Compound, Space group, Case, Functional, Remark, Surface energy per unit area [J/m2]
hexagonal Ca6NiSb2(10-10) slab, #189, d_slab = 7.1 Å, r2SCAN, -, 0.6
tetragonal HfZrN2O(100) slab, #107, d_slab = 6.0 Å, r2SCAN, -, 1.2
hexagonal LuAuIn(10-10) slab, #189, d_slab = 20.0 Å, r2SCAN, -, 1.4
rhombohedral SrNiF6(11-20) slab, #166, d_slab = 10.7 Å, PBEsol+U, -, 0.3
tetragonal LaAu4(001) slab, #139, d_slab = 7.2 Å, HISS, doubtful: it includes the strain energy of another functional's geometry, 0.8
trigonal TiTaC2(10-10) slab, #164, d_slab = 8.9 Å, MS-PBEl, doubtful: it includes the strain energy of another functional's geometry, 3.7
monoclinic Sc2Te3(010) slab, #12, d_slab = 18.2 Å, PBEsol, -, 0.4
orthorhombic Sr2Au(001) slab, #58, d_slab = 4.5 Å, HSE06, doubtful: it includes the strain energy of another functional's geometry, 0.5
B19 VPt(001) slab, -, d_slab = 4.7 Å, PBEsol, -, 2.3
rhombohedral LaYP2(11-20) slab, #166, d_slab = 10.2 Å, MS-PBEl, doubtful: it includes the strain energy of another functional's geometry, 1.3
tetragonal MoPt2Cu(110) slab, #123, d_slab = 3.9 Å, PET-OMat-S (machine-learned potential), -, 2.1
CaPdIn2, Cmcm, "(001) surface, 11.6 Å film", PBEsol, -, 1.2